{"compound": "PdAl", "space_group": "P2_13, no. 198", "method": "r2SCAN", "magnetization M [μB per atom]": 0.00}
{"compound": "Ba2Be2P3", "space_group": "C2/m, no. 12", "method": "r2SCAN+rVV10", "magnetization M [μB per atom]": 0.00}
{"compound": "UNi6Ge4", "space_group": "P-6m2", "method": "r2SCAN", "magnetization M [μB per atom]": 0.32}
{"compound": "U8CuSb8Te7", "space_group": "I4mm, no. 107", "method": "r2SCAN+rVV10", "magnetization M [μB per atom]": 0.93}
{"compound": "HfCuSi2", "space_group": "P4/nmm, no. 129", "method": "r2SCAN+rVV10", "magnetization M [μB per atom]": 0.00}
{"compound": "Ag2S3", "space_group": "Fdd2, no. 43", "method": "r2SCAN", "magnetization M [μB per atom]": 0.00}
{"compound": "La3AgSnSe7", "space_group": "P63", "method": "r2SCAN+rVV10", "magnetization M [μB per atom]": 0.00}
{"compound": "Li3Cu6Al", "space_group": "P21/m", "method": "r2SCAN", "magnetization M [μB per atom]": 0.00}